Q: What does r²SCAN give for one hydrogen atom introduced into the amorphous Ti$_{37}$Al$_{27}$C$_{36}$ structure (in one cell, at the highest saddle of the easiest endless path, with nearby atoms Al 1.66, Ti 1.83, C 2.14 Å away) (remark: a learned potential made the glass)?
A: The imaginary vibrational frequency of H in the fixed host (lowest of three modes) is 619 cm⁻¹, the H vibrational frequency (host atoms fixed, middle of three modes) is 878 cm⁻¹ and the H vibrational frequency (frozen host, highest of three modes) is 1745 cm⁻¹.

Q: What does r²SCAN give for one hydrogen atom introduced into the amorphous Ta$_{50}$N$_{32}$O$_{18}$ structure (in one cell, at the highest saddle of the easiest endless path, with nearby atoms Ta 1.86, Ta 1.93, Ta 1.96 Å away) (remark: a learned potential made the glass)?
A: The imaginary vibrational frequency of H in the fixed host (lowest of three modes) is 449 cm⁻¹, the H vibrational frequency (host atoms fixed, middle of three modes) is 1276 cm⁻¹ and the H vibrational frequency (frozen host, highest of three modes) is 1791 cm⁻¹.

Task: estimate the r²SCAN result for one hydrogen atom introduced into the amorphous TiN structure (in one cell, at the highest saddle of the easiest endless path, with nearby atoms N 1.40, Ti 1.78, Ti 2.26 Å away) (remark: a learned potential made the glass).
Answer: imaginary vibrational frequency of H in the fixed host (lowest of three modes) 1272 cm⁻¹, H vibrational frequency (host atoms fixed, middle of three modes) 833 cm⁻¹ and H vibrational frequency (frozen host, highest of three modes) 1549 cm⁻¹

Task: estimate the r²SCAN result for one hydrogen atom introduced into the amorphous Ta$_2$N structure (in one cell, at the highest saddle of the easiest endless path, with nearby atoms Ta 1.80, Ta 1.89, Ta 1.94 Å away) (remark: a learned potential made the glass).
Answer: imaginary vibrational frequency of H in the fixed host (lowest of three modes) 548 cm⁻¹, H vibrational frequency (host atoms fixed, middle of three modes) 1386 cm⁻¹ and H vibrational frequency (frozen host, highest of three modes) 1957 cm⁻¹

Q: What does r²SCAN give for an extra H atom in amorphous TiSi (in one cell, at the highest saddle of the easiest endless path, with nearby atoms Si 1.71, Ti 1.73, Ti 1.74 Å away) (remark: a learned potential made the glass)?
A: The imaginary vibrational frequency of H in the fixed host (lowest of three modes) is 880 cm⁻¹, the H vibrational frequency (host atoms fixed, middle of three modes) is 1191 cm⁻¹ and the H vibrational frequency (frozen host, highest of three modes) is 2052 cm⁻¹.